Simulation summary

hybrid DFT (HSE06) gives RbPbAsO4 [Pnma] a theoretical band gap of 4.92 eV.

r2SCAN+rVV10 gives MgZn4Se5 [P3m1, #156] a theoretical band gap of 1.98 eV.

DFT-LDA gives Hf3ZrN [Cm] a theoretical band gap of 0.00 eV.

hybrid DFT (HSE06) predicts that SrLa4Si3O13 [P-3, #147] has a theoretical band gap of 6.47 eV.

DFT (r2SCAN) predicts that holmium(III) oxide [P-3m1, #164] (remark: 4f levels left out) has a theoretical band gap of 4.79 eV. In experiments on Ho2O3 (Ia-3), the band gap is 5.42 eV.

DD-r2SCANH predicts that Nd5AgSe8 [I-4, #82] (remark: 4f levels left out) has a theoretical band gap of 2.27 eV.

DFT (r2SCAN) predicts that orthorhombic perovskite magnesium metatitanate [Pnma, #62] has a theoretical band gap of 2.87 eV. As measured, MgTiO3 (R-3) has a band gap of 3.7 eV (298 K).

hybrid DFT (HSE06) predicts that ScAlO3 perovskite [Pnma] has a theoretical band gap of 6.61 eV.

hybrid DFT (HSE06) gives diaspore (AlO(OH)) [Pnma] a theoretical band gap of 7.74 eV.

DFT (r2SCAN) predicts that lanthanum cobalt oxide [Pnma, #62] has a theoretical band gap of 0.55 eV. Experimentally, LaCoO3 (perovskite, R-3c) has a band gap of 0.8 eV (approximate value).

hybrid DFT (HSE06) predicts that monticellite (calcium magnesium orthosilicate) [Pnma, #62] has a theoretical band gap of 6.55 eV.

hybrid DFT (HSE06) predicts that Na3LaTa4O12F2 [R-3m, #166] has a theoretical band gap of 5.22 eV.

hybrid DFT (HSE06) predicts that yttrium oxyselenide [P-3m1, #164] has a theoretical band gap of 3.14 eV.

hybrid DFT (HSE06) predicts that CuZnGaSe3 [I-42d, #122] has a theoretical band gap of 1.55 eV.

HSEsol predicts that Hf15VO32 [Cm, #8] has a theoretical band gap of 3.29 eV.

hybrid DFT (HSE06) predicts that Ag24RuSb7O32 [P1, #1] has a theoretical band gap of 1.18 eV.

an optimally tuned hybrid with spin-orbit coupling gives Ga2SiS [I-42d, #122] a theoretical band gap of 2.11 eV.

hybrid DFT (HSE06) predicts that Ba4TiN4 [P-1, #2] has a theoretical band gap of 1.65 eV.

hybrid DFT (HSE06) gives Ca2HoTaO6 [P21/c] (remark: 4f levels left out) a theoretical band gap of 5.70 eV.

DD-r2SCANH with spin-orbit coupling gives ScIn3S6 [R-3, #148] a theoretical band gap of 2.47 eV.

hybrid DFT (HSE06) predicts that Ca7TiIr16O48 [C2/m, #12] has a theoretical band gap of 1.08 eV.

r2SCANh gives Sr4Mg4Co3Sn(PO4)8 [P1] a theoretical band gap of 2.92 eV.

hybrid DFT (HSE06) predicts that SrMo2O4(AsO4)2 [P21/c] has a theoretical band gap of 4.34 eV.

an optimally tuned hybrid with spin-orbit coupling predicts that CuAlSeS [Cc, #9] has a theoretical band gap of 3.04 eV.